DFT results

With PBEsol, we obtain for Mg substituting for Cd in AuCdSn2 (space group P-3m1) (1 in 9) a density of states N(E) averaged over approximately E_F ± 0.4 eV of 0.364 states/eV per atom.
With PW91, we obtain for Ti (space group Fm-3m) a density of states N(E) averaged over approximately E_F ± 0.4 eV of 1.630 states/eV per atom.
With TPSS, we obtain for HfTiN (space group Pmn21) a density of states N(E) averaged over approximately E_F ± 0.4 eV of 0.492 states/eV per atom.
Calculations on substitutional Ag on the Pd site in pyrite-type PdSe2 (on 1 of 8 sublattice sites) with PBE yield a density of states N(E) averaged over approximately E_F ± 0.4 eV of 0.558 states/eV per atom.